TaNb3Si2C6 (P3m1)
functional: PBEsol
density of states within about 0.4 eV of the Fermi level: 0.382 states/eV per atom

Mg5Co9Sb7 (P-6, No. 174)
functional: r2SCAN
density of states within about 0.4 eV of the Fermi level: 0.763 states/eV per atom

ZrWN2 (P-6, No. 174), under biaxial strain of -3% in the (0001) plane
functional: SCAN
density of states within about 0.4 eV of the Fermi level: 0.150 states/eV per atom

NbSn2 (Fddd, No. 70), ε = +1% along [010], all other strain components zero
functional: WC
density of states within about 0.4 eV of the Fermi level: 0.519 states/eV per atom

CuIn5Se8 (F-43m, No. 216)
functional: r2SCAN
density of states within about 0.4 eV of the Fermi level: 0.269 states/eV per atom

RuCoPd2Si8 (P4mm, No. 99), under biaxial strain of +3% in the (001) plane
functional: PBEsol
density of states within about 0.4 eV of the Fermi level: 0.299 states/eV per atom
energy relative to the unstrained cell: 7.783 meV/atom
mean in-plane stress, positive in tension: 2.429 GPa

La2Pd2ZnSn (Pc, No. 7)
functional: optB86b-vdW
density of states within about 0.4 eV of the Fermi level: 0.696 states/eV per atom

BiRuO3 (P4mm, No. 99)
functional: r2SCAN+rVV10
density of states within about 0.4 eV of the Fermi level: 0.472 states/eV per atom

ZrTa5C6 (C2/m, No. 12)
functional: PBEsol
density of states within about 0.4 eV of the Fermi level: 0.308 states/eV per atom

Ta3WO8 (Cmmm, No. 65)
functional: PBEsol
density of states within about 0.4 eV of the Fermi level: 0.418 states/eV per atom

Ta2Mo2Ge3Si5 (Amm2, No. 38)
functional: AM05
density of states within about 0.4 eV of the Fermi level: 0.277 states/eV per atom

LiCu3In2 (P63/mmc)
functional: r2SCAN
density of states within about 0.4 eV of the Fermi level: 0.356 states/eV per atom

NbTaV2O8 (Pm, No. 6), +1.5% equibiaxial strain in (001), other strain components zero
functional: revPBE
density of states within about 0.4 eV of the Fermi level: 0.371 states/eV per atom
spin polarisation near the Fermi level: 79.66 %
largest spin moment on one atom: 1.850 μB

GaAl2P3 (P-3m1)
functional: vdW-DF2
density of states within about 0.4 eV of the Fermi level: 0.456 states/eV per atom

Ca3Sn2Te7 (I4/mmm, No. 139), pressure: 2 GPa
functional: PBEsol
density of states within about 0.4 eV of the Fermi level: 0.491 states/eV per atom

CrTiHfN3 (P3m1)
functional: PBE
density of states within about 0.4 eV of the Fermi level: 0.307 states/eV per atom
largest spin moment on one atom: 2.359 μB

TiMoN (F222, No. 22)
functional: r2SCAN
remark: doubtful: the average over energy may be far from the value at the Fermi level itself, and can even change the other way
density of states within about 0.4 eV of the Fermi level: 0.575 states/eV per atom

HfMoSi (Pnma)
functional: revPBE+SOC
density of states within about 0.4 eV of the Fermi level: 0.429 states/eV per atom

Al8C5 (R-3m, No. 166)
functional: r2SCAN
density of states within about 0.4 eV of the Fermi level: 0.203 states/eV per atom

Be3MnAu3Hg (R3, No. 146)
functional: PBE
density of states within about 0.4 eV of the Fermi level: 0.304 states/eV per atom
largest spin moment on one atom: 3.749 μB

ZnNb2Se6 (P4_2/mnm, No. 136), pressure: 8 GPa
functional: PBE
density of states within about 0.4 eV of the Fermi level: 0.467 states/eV per atom

BiPd (P2_1/c, No. 14)
functional: SCAN
density of states within about 0.4 eV of the Fermi level: 0.449 states/eV per atom

Li4Fe4As3Bi (P4mm, No. 99), -2.4% uniaxial deformation along [001]
functional: PBEsol
density of states within about 0.4 eV of the Fermi level: 0.647 states/eV per atom
spin polarisation near the Fermi level: -28.27 %
largest spin moment on one atom: 0.356 μB

MnFeCo2Pt2Ni2 (P4/mmm, No. 123), under biaxial strain of +1.2% in the (001) plane
functional: r2SCAN
density of states within about 0.4 eV of the Fermi level: 0.709 states/eV per atom
spin polarisation near the Fermi level: -51.74 %
largest spin moment on one atom: 3.689 μB